compound  symmetry  case  theory  remark  hole mass (harmonic mean over directions) [m_e]
3R-MoSe2  R3m  sheet, 1 layer  r²SCAN+rVV10  -  0.599
K8SnSi3O12  Pm  -  GGA-PBEsol  doubtful  1.790
SrCaSn2O6  Fm-3m  -  WC  doubtful  1.098
InGa5P3SbAs2  Pm  -  PBE+SOC  -  0.112